Computed values

Compound; System; Method; Remark; Result
MoI4* → MoI3* + I* on Mo(110) precovered with 14.3 Zn/nm²; surface cell area 1.12 nm²; harmonic transition-state theory on RPBE//rev-vdW-DF2; may be too fast, as any rise to the separated fragments isn't counted; "log10 kf(200 °C) in s⁻¹ 9.6; log10 kf(300 °C) in s⁻¹ 10.1; log10 kf(400 °C) in s⁻¹ 10.5; log₁₀ of the surface reaction probability per collision from the gas phase at 300 °C -1.2"
reaction Al(N(CH3)2)3* → Al(N(CH3)2)2* + N(CH3)2* on Al-terminated θ-CuAl2(001) precovered with 2.2 Me-amd per nm²; 1.83 nm² cell, Me-amd: N,N'-dimethylacetamidinate; harmonic transition-state theory on rev-vdW-DF2; "this method missed its lab check on clean surfaces' barriers; the layer rearranges into a higher form than its reference, and a lower one may exist; the layer has a lower arrangement that the search missed; may be too fast, as any rise to the separated fragments isn't counted"; "log10 kf(200 °C) in s⁻¹ 0.9; log10 kf(300 °C) in s⁻¹ 3.1; log10 kf(400 °C) in s⁻¹ 4.7"
reaction Ir(EtCp)(CO)2* + O* → Ir(CO)2* + cyclo[C(CH2CH3)(O)CHCHCHCH]* on Ir(111) precovered with 7.4 O per nm²; surface cell area 1.61 nm²; harmonic transition-state theory on optB88-vdW//rev-vdW-DF2; "the same calculation in rev-vdW-DF2 missed its lab check on clean surfaces' barriers; the barrier may be too low, as DFT didn't follow the whole path; DFT didn't follow the whole path; may be too fast, as any rise to the separated fragments isn't counted"; "common logarithm of the rate constant of the forward reaction in s⁻¹ per site, at 200 °C and unit coverages -3.2; common logarithm of the rate constant of the forward reaction in s⁻¹ per site, at 300 °C and unit coverages -0.3; common logarithm of the rate constant of the forward reaction in s⁻¹ per site, at 400 °C and unit coverages 1.7"
reaction Ru(chd)(CO)3* → Ru(cyclo[CH2CHCHCHCHCH])(CO)3* + H* on Al-terminated RuAl(100) precovered with 16.1 H per nm²; 1.61 nm² cell, chd: 1,3-cyclohexadiene; harmonic transition-state theory on r2SCAN+rVV10//rev-vdW-DF2; "the same calculation in rev-vdW-DF2 missed its lab check on clean surfaces' barriers; may be too fast, as any rise to the separated fragments isn't counted"; "log10 kf(200 °C) in s⁻¹ 3.0; log10 kf(300 °C) in s⁻¹ 4.8; log10 kf(400 °C) in s⁻¹ 6.0"
reaction Ru(tmm)(CO)3* → Ru(CH2C(CH)CH2)(CO)3* + H* on Ru(10-15) precovered with 8.9 CO per nm²; 1.69 nm² cell, tmm: trimethylenemethane; harmonic transition-state theory on RPBE//rev-vdW-DF2; "an adsorbed state may be short-lived; may be too fast, as any rise to the separated fragments isn't counted; the reactant is unbound in this method, so this means little"; "log10 kf(200 °C) in s⁻¹ -0.4; log10 kf(300 °C) in s⁻¹ 1.9; log10 kf(400 °C) in s⁻¹ 3.6"
the reaction H2* → 2 H* on Rh(211) precovered with 2.2 (MeCp) per nm²; 1.78 nm² cell; harmonic transition-state theory on rev-vdW-DF2; "this method missed its lab check on clean surfaces' barriers; an adsorbed state may be short-lived; it may split as it lands; no saddle, as the path falls straight to the products"; "log10 kf(200 °C) in s⁻¹ 12.4; log10 kf(300 °C) in s⁻¹ 12.5; log10 kf(400 °C) in s⁻¹ 12.5"
the reaction CH2CCH* → CH2C* + CH* on Mo/Si-terminated tetragonal MoSi2(110); -; harmonic transition-state theory on rev-vdW-DF2; this method missed its lab check on barriers; "log10 kf(200 °C) in s⁻¹ 0.0; log10 kf(300 °C) in s⁻¹ 2.5; log10 kf(400 °C) in s⁻¹ 4.3; base-10 logarithm of the per-site reverse rate constant in s⁻¹ at 300 °C and unit coverages -5.6"
the reaction Ni(CH2CHCH2)2* → Ni(CH2CHCH2)(CH2CHCH)* + H* on Ni-terminated δ-Ni2Si(100) (axes b < a < c) precovered with 22.9 Ni per nm²; 1.05 nm² cell; harmonic transition-state theory on optB88-vdW//rev-vdW-DF2; "the same calculation in rev-vdW-DF2 missed its lab check on clean surfaces' barriers; close to its periodic image, so may depend on the cell's size; an adsorbed state may be short-lived; the program warned about an electronic state; may be too fast, as any rise to the separated fragments isn't counted"; "log10 kf(200 °C) in s⁻¹ 8.4; log10 kf(300 °C) in s⁻¹ 9.2; log10 kf(400 °C) in s⁻¹ 9.7"
surface reaction Al(CH3)3Cl* + NiCl* ⟶ Al(CH3)2Cl* + Ni(CH3)Cl* on the Al-terminated NiAl(100) slab; -; harmonic transition-state theory on RPBE//rev-vdW-DF2; "a bond is so stretched that an adsorbate may be little more than its pieces; the saddle has no imaginary mode on a rigid slab; close to its periodic image, so may depend on the cell's size"; "common logarithm of the rate constant of the forward reaction in s⁻¹ per site, at 200 °C and unit coverages 4.3; common logarithm of the rate constant of the forward reaction in s⁻¹ per site, at 300 °C and unit coverages 5.8; common logarithm of the rate constant of the forward reaction in s⁻¹ per site, at 400 °C and unit coverages 6.9"
reaction IrCl(CO)3* + Si* → Ir(CO)3* + SiCl* on Si-terminated IrSi(011) (axes b < a < c) precovered with 7.6 Si per nm²; surface cell area 1.57 nm²; harmonic transition-state theory on r2SCAN+rVV10//rev-vdW-DF2; "the same calculation in rev-vdW-DF2 missed its lab check on clean surfaces' barriers; an adsorbed state may be short-lived; it may split as it lands; the path may rise further; only an estimate, as no saddle converged; may be too fast, as any rise to the separated fragments isn't counted"; "common logarithm of the rate constant of the forward reaction in s⁻¹ per site, at 200 °C and unit coverages 2.1; common logarithm of the rate constant of the forward reaction in s⁻¹ per site, at 300 °C and unit coverages 4.0; common logarithm of the rate constant of the forward reaction in s⁻¹ per site, at 400 °C and unit coverages 5.3"
SiH2I2* → SiHI2* + H* on Si-terminated C54-TiSi2(111) with preadsorbed CH3CH(CH3)O at 4.4 nm⁻²; surface cell area 1.36 nm²; harmonic transition-state theory on optB88-vdW//rev-vdW-DF2; "the same calculation in rev-vdW-DF2 missed its lab check on clean surfaces' barriers; the surface itself rearranges; the layer rearranges into a lower form than its reference; an adsorbed state may be short-lived; the layer has a lower arrangement that the search missed; counts from the reactant's rearranged layer; the top may be too high, as its layer is in a higher form than the reactant's; the search may have missed a lower arrangement of the layer"; "log10 kf(200 °C) in s⁻¹ -9.7; log10 kf(300 °C) in s⁻¹ -5.8; log10 kf(400 °C) in s⁻¹ -3.2"
reaction Me-amd* → CH3CNCH3* + CH3N* on Al-terminated Ni2Al3(10-11); Me-amd: N,N'-dimethylacetamidinate; harmonic transition-state theory on RPBE//rev-vdW-DF2; -; "log10 kf(200 °C) in s⁻¹ 4.1; log10 kf(300 °C) in s⁻¹ 5.6; log10 kf(400 °C) in s⁻¹ 6.6; base-10 logarithm of the per-site reverse rate constant in s⁻¹ at 300 °C and unit coverages 3.9"
reaction Si2H6* → 2 SiH3* on Si-terminated CoSi2(111) precovered with 3.4 acac per nm²; 1.49 nm² cell, acac: acetylacetonate; harmonic transition-state theory on rev-vdW-DF2; "this method missed its lab check on clean surfaces' barriers; the layer has a lower arrangement that the search missed; the barrier may be too high, as the path starts above the reactants' lowest state; the surface itself rearranges; the layer rearranges into a higher form than its reference, and a lower one may exist; the barrier may be too low, as DFT didn't follow the whole path"; "log10 kf(200 °C) in s⁻¹ -5.9; log10 kf(300 °C) in s⁻¹ -2.9; log10 kf(400 °C) in s⁻¹ -0.7; log₁₀ of the reaction probability per gas-surface collision at 300 °C, without blocking by the layer -15.7"
the reaction Hf(CpH)(NH2)Cl* → Hf(NH2)Cl* + CpH* on Hf/N-terminated HfN(100); -; harmonic transition-state theory on rev-vdW-DF2; "this method missed its lab check on barriers; the barrier may be too low, as DFT didn't follow the whole path"; "log10 kf(200 °C) in s⁻¹ -3.4; log10 kf(300 °C) in s⁻¹ -0.4; log10 kf(400 °C) in s⁻¹ 1.7; base-10 logarithm of the per-site reverse rate constant in s⁻¹ at 300 °C and unit coverages 4.1"
surface reaction SiCl4* → SiCl3* + Cl* on CsCl-type RuSi (110), Ru/Si-terminated, carrying 12.3 O per nm² beforehand; surface cell area 0.97 nm²; harmonic transition-state theory on RPBE//rev-vdW-DF2; "the surface itself rearranges; the layer rearranges into a lower form than its reference; an adsorbed state may be short-lived; the layer has a lower arrangement that the search missed; counts from the reactant's rearranged layer; the search may have missed a lower arrangement of the layer; may include a further rebuilding of the surface; only an estimate, as no saddle converged; may be too fast, as any rise to the separated fragments isn't counted; DFT didn't follow the whole path; the reactant is unbound in this method, so this means little"; "log10 kf(200 °C) in s⁻¹ -12.2; log10 kf(300 °C) in s⁻¹ -7.8; log10 kf(400 °C) in s⁻¹ -4.8"